Calculated properties

DFT (r2SCAN) run on strontium manganese arsenide SrMn2As2 (I4/mmm), evaluated at temperature T = 300 K finished: lattice thermal conductivity = 3.3 W/(m K), isotopically pure lattice thermal conductivity = 3.3 W/(m K), lattice thermal conductivity in 100 nm grains = 2.5 W/(m K), lattice thermal diffusivity = 1.8 mm²/s, isochoric heat capacity = 1.81 MJ/(m³ K), heat capacity weighted anharmonic linewidth percent of frequency = 1.7